B3 BeS, uniaxial strain ∥ [110]: +1% / PET-OMat-S+D3(BJ) (machine-learned potential) / direction-averaged lattice contribution to the thermal conductivity at room temperature: 210.8 W/m-K / average lattice thermal conductivity of the isotopically pure crystal at room temperature: 233.1 W/m-K
CsZnBiBr6 (P312) / DFT (LDA) / c33: 16.49 GPa / c44: 7.16 GPa / Poisson's ratio ν_H in the Hill approximation: 0.367 / isotropic aggregate V_P: 2.292 km s⁻¹ / aggregate shear-wave velocity V_S: 1.050 km s⁻¹ / Θ_D (elastic): 106.3 K
PdSe2Br6 (P-1) / MACE-MPA-0+D3(BJ) (machine-learned potential) / average volume per atom: 31.4 Å^3/atom
SrCaSn4Se6 (C2/m) / r²SCAN+rVV10 (remark: doubtful: it includes the strain energy of another functional's geometry) / E_form: -1.06 eV atom⁻¹